First-principles data

Formula	Symmetry	Case	Theory	Remark	Result
oxygen vacancy with incorporated fluorine near the interface between amorphous Al2O3 and the amorphous InGaZn4O7 beneath it	-	distance from interface 1 into the amorphous InGaZn4O7: 6.4 Å	HISS	one site in one model; a lower structure may be missing; not checked against measurements	dissociation energy for release of a free F atom, EF = E_VBM of a-InGaZn4O7 2.78 eV; energy released on binding a free F atom, with the Fermi level at mid-gap of amorphous InGaZn4O7 4.48 eV
beta-Ga2O3	C2/m	Tc on Ga's site, in its lowest form at each charge	r2SCAN	the supercell may bias an open shell's anisotropy; not checked against measurements	formation energy sensitivity to equibiaxial tensile strain in the (001) plane for the defect with charge 0, ∂E_form/∂ε -100 meV/%; strain derivative of the defect formation energy under uniaxial tension along [100], charge state 0 -8 meV/%
a free-standing (10-10) film of 6 cation layers cut from wurtzite (P63mc) GaN	-	2×1 cell, with 2 NH3 taken up on each face per 33 Å² cell	r2SCAN+rVV10	not checked against measurements	polar displacement in the middle of the film as a fraction of the bulk value, along the bulk displacement direction 100 %; in-plane polar displacement of cations relative to anions at the film centre (magnitude) 0.640 Å; magnitude of the relative cation–anion displacement along the surface normal in the middle of the slab 0.000 Å
gaseous PtI3⁺	-	triplet, rearranged, cation of: platinum triiodide	ωB97X-D3(BJ)	a ground state's spin is unsure	Hirshfeld charge on Pt 0.22 e; lowest net atomic charge on I from Hirshfeld population analysis 0.23 e; maximum I partial atomic charge (Hirshfeld) 0.29 e; spin population (Hirshfeld) of the platinum atom 0.45; lowest Hirshfeld spin population (Nα − Nβ) on one I atom 0.40; maximum Hirshfeld spin population on a single I atom 0.74
adsorbed C2H2 on ε-TaN(10-11) (N termination)	-	-	optB88-vdW//rev-vdW-DF2	the same calculation in rev-vdW-DF2 missed its lab check	adsorption energy E_ads (negative = bound) -3.60 eV; reaction energy of formation from gaseous CH4 and gaseous H2 0.83 eV
Sr-substituted polar orthorhombic ZrO2 with Sr on 9.38% of cation sites and 4.69% of the O sites vacant to compensate it	-	cell and ions relaxed to zero stress, single Zr29Sr3O61 SQS cell	r2SCAN+rVV10	-	cell volume per cation 34.89 Å3; average polar distortion amplitude per anion, measured from the fluorite positions 0.223 Å
the aqueous cleavage of the Zr-O bond of ZrF3-OZr(OH)3 (a cluster model of ZrO2) by HCl	-	3 further explicit waters, etchant at 1 mol/L, its parts already together, a path on which the metal first binds the new group	PBE0-D3(BJ)/SMD//B3LYP-D4	this method missed its lab check; the change with temperature is unreliable; the metal has fewer neighbors than in many solids, so may react far more easily than its film; the metal may hold too few waters; ωB97M-V's barriers on metals are below measured ones; forms with a further bridge, which can be much lower, were left out	log10 of the reaction rate per bond in 1/s from the Eyring equation at 80 °C with the preassociated etchant complex at 1 M 4.7
CHCHCHCHC(ads) → CHCCHCHC(ads) + H(ads) on Al-terminated γ-TiAl(110)	-	-	RPBE//rev-vdW-DF2	the surface itself rearranges	energy barrier for the surface reaction from the adsorbed initial state 1.62 eV
Co(C2H4)Cl* → CoCl* + C2H4* on Al/Co-terminated CoAl(110)	-	-	optB88-vdW//rev-vdW-DF2	this method puts whole depositions too far uphill; the program warned about an electronic state	ΔE_rxn (species adsorbed separately) -0.40 eV
amorphous In-Ga oxide (In:Ga = 3:1)	-	O atom (bonded to 3 In and 1 Ga; 2.78 Å from the defect) at an O vacancy holding one H (charge +1; as H on metal; the missing O was bonded to 3 In and 1 Ga; nearest metals Ga at 1.7 Å, In at 2.2 Å, In at 2.5 Å, Ga at 3.3 Å and In at 3.4 Å)	HSE06 on r2SCAN geometries	such values missed their lab check; a learned potential made the glass	¹⁷O quadrupole coupling C_Q (eQV_zz/h) 3.78 MHz
single GeSe sheet adopting the SnS crystal structure	-	uniform polarization reversal at fixed lattice	HSE06 on r2SCAN+rVV10 geometries	not checked against measurements; not at this method's own saddle	transition barrier between opposite polarization states 366.29 meV per 4-atom cell
titanium replacing one silicon atom in the topmost atomic plane of the cobalt/silicon-terminated (100) surface of CoSi	-	-	BEEF-vdW on rescaled rev-vdW-DF2 geometries	the same calculation in rev-vdW-DF2 missed its lab check on pure metals	segregation energy ΔE_seg referenced to a like site 4.4 Å beneath the surface (negative values favour this site) -0.01 eV
HfO2(-111) (monoclinic, hydroxylated, 2.3 terminal OH nm⁻² + 2.3 bridging OH nm⁻²)	-	Cl atom (in C3H7Cl2Si; bonded to Si, and to Hf of the surface) of reacted Si(nPr)Cl3 (split into C3H7Cl2Si (on Hf and O) and Cl (on Hf)), 0.76 nm⁻² coverage	r2SCAN on r2SCAN+rVV10 geometries	other products may be lower	initial-state Bader charge of Cl (no core hole) -0.76 e; Bader charge of Cl with the core hole (hole charge included) -0.02 e; gain in QTAIM electron population of the adsorbate due to the core hole (exaggerates the charge transfer) 0.16
H-terminated Si(100)-(2×1) (one H per dimer atom)	-	Ru atom (in O3Ru; bonded to 3 O, and to 2 Si of the surface) of reacted RuO4 (split into O2Ru (on Si) and 2 × O (on Si)), 0.85 nm⁻² coverage	PBEsol ΔSCF on r2SCAN+rVV10 geometries	not checked against measurements; other products may be lower; less sure, as electrons probably drifted into a level that the hole pulls down; less sure for a transition metal in a compound	XPS chemical shift of Ru 3d5/2 vs. Ru bonded to 4 O in RuO4(g) -10.60 eV
amorphous In-Ga-Zn oxide (In:Ga:Zn = 5:1:3)	-	O atom (bonded to 1 In, 1 Ga and 2 Zn; 3.87 Å from the defect) at an O vacancy holding one H (charge -1; as H on metal; the missing O was bonded to 3 In and 1 Zn; nearest metals In at 1.7 Å, Zn at 2.1 Å, In at 2.5 Å, In at 2.6 Å and In at 3.4 Å)	r2SCAN	such values missed their lab check; a learned potential made the glass; it may ionize in a larger cell; metals trap two of the electrons, and in HSE06 such forms are almost never as stable as charge +1; the sign means little, as η is near 1	¹⁷O quadrupole coupling C_Q (eQV_zz/h) -2.47 MHz; electric-field-gradient (EFG) asymmetry η 0.93
O diffusion along the Rh(111)/Ti-terminated TiN(111) coincidence interface	-	lattices matched 16:13 by surface cells, in-plane rotation 13.9°, TiN lattice strained to fit by -0.4% and -0.4%	r2SCAN	this method missed its lab check; an idealized interface	substitutional O energy relative to the most stable O site there 0.49 eV; relative stability of the O interstitial (energy above the lowest-energy O state there) 0.00 eV